Computed values

According to PBEsol, Mg2CdZnO4 (#115) has an elastic constant C33 of 138.2 GPa, an elastic constant C44 of 51.86 GPa, a Poisson's ratio (Hill average) of 0.373, a longitudinal speed of sound in a polycrystal of 5.954 km/s, a transverse speed of sound in a polycrystal of 2.680 km/s and an elastic Debye temperature of 384.5 K.

According to PET-OMat-S (machine-learned potential), InSiCN (P3m1) (remark: without LO-TO splitting) has a highest zone-center phonon frequency of 796 cm-1.

At the TASK level, Ag2CaPbBr6 (#146) shows a computed smallest direct gap of 4.036 eV.

At the r2SCAN level, α-BeO ([1-100], [11-20] shear strain component = +2.25%) shows a static dielectric constant of 7.0. In the lab, unstrained BeO (P63mc) shows a static permittivity of 6.8 (99.5% BeO ceramic).

At the r²SCAN+rVV10 level, NiPt5Fe2 (#139) shows a formation energy of -0.28 eV/atom.

At the PET-OMAD-S (machine-learned potential) level, Tl2GeCl5Br (#107) shows a formation energy of -0.92 eV/atom.

At the GFN1-xTB (tight binding) level, In2GaN3 (Pm) shows a volume of 15.6 Å³/atom.

At the evGW@r²SCAN level, Cd2Be2SSe3 (#156) shows a computed smallest direct gap of 2.544 eV.

According to r2SCAN, tetragonal scheelite BiVO4 (uniaxially strained by +1% along [001]) has a lowest optical phonon at the zone centre (negative if imaginary) of 51.99 cm⁻¹, a mean electronic relative permittivity of 6.419, a long-wavelength refractive index (mean over directions) of 2.534 and a birefringence (extraordinary less ordinary index) of -0.204. Measurements on unstrained BiVO4 (phase not stated) find a refractive index of 2.45 (at 670 nm, mean index).

According to PBEsol, Pt2B (#58) has a volume of 12.9 Å³/atom.

According to r2SCAN, Mg3Cd3Se2Te4 (P3m1) (-0.5% biaxial strain in the (0001) plane) has a lowest optical phonon at the zone centre (negative if imaginary) of 20.58 cm⁻¹, a mean electronic relative permittivity of 5.848 and a long-wavelength refractive index (mean over directions) of 2.418.

At the AM05 level, Ti2Nb2C3N (#65) shows a volume of 10.4 Å³/atom.

At the GW (G0W0@r²SCAN) level, Sr4TeSe3 (#166) shows a computed band gap of 3.17 eV.

According to LDA, Tl3AsO4 (#173) (remark: doubtful: it includes the strain energy of another functional's geometry) has a formation energy of -1.11 eV/atom.

According to r²SCAN+rVV10, CdIn2SiAs3P (#8) has a formation energy of -0.28 eV/atom.

At the HSE06 level, CuAgZnSiSTe3 (#1) (-1.6% biaxial strain parallel to (001)) shows a computed band gap of 1.17 eV.

At the BLYP+U level, Be3HgS3Se (#156) shows a hole mass (harmonic mean over directions) of 0.626 m_e, a shear modulus (Hill average) of 39.36 GPa, a Young's modulus (Hill average) of 98.31 GPa, an elastic constant C11 of 109.1 GPa and an elastic constant C12 of 37.98 GPa.

At the mBEEF level, Hg4S3Se (#139) shows a formation energy of 0.09 eV/atom.

At the PBEsol level, Zr4Si2CN (P-3m1) shows a density of 6.008 g/cm³, a mean distance to the nearest neighbour of 2.406 Å, a lattice constant a of 3.253 Å, a lattice constant c of 13.48 Å and a mean distance from the Zr site to its 3 nearest neighbours of 2.270 Å.

According to r²SCAN+SOC, Sn4SSeTe2 (#25) has a formation energy of -0.30 eV/atom.

At the r²SCAN+D3(BJ)-ATM level, K2Li2ZrTe4 (C222) shows a static dielectric constant of 9.5.

At the HSE06 level, SrZn (Cmcm) shows a computed band gap of 0.00 eV.

According to r²SCAN+D3(BJ), HfZrSe2Te2 (P-3m1) (-0.5% biaxial strain in the (0001) plane) has a density of states within about 0.2 eV of the Fermi level of 0.209 states/eV per atom, an energy relative to the unstrained cell of 0.490 meV/atom and a mean in-plane stress, positive in tension of -0.599 GPa.

At the r2SCAN level, GaSnSb (P-3m1) shows a volume of 31.3 Å³/atom.